Computed values

SrIr2Si2 in Fmmm / r²SCAN / density of states within about 0.4 eV of the Fermi level: 0.257 states/eV per atom